clean β-Si₃N₄(101̄0) slab, surface N atom (bonded to 3 Si; 2.0 Å below the adsorbate-free surface's top heavy atom; N-Si 1.74 to 1.78 Å; one of 2 alike) beside reacted InMe3 (split into CH3In (on N) and 2 × CH3 (on Si)), θ = 0.76 nm⁻² / HSE06 ΔSCF on r²SCAN+rVV10 geometries (remark: its lab check passed, but had no case like this; other products may be lower) / core-level N 1s binding energy (from the vacuum level of the adsorbate-free surface, calibrated to one measured line): 403.48 eV / core-level N 1s binding-energy shift (relative to the substrate's own line): -0.11 eV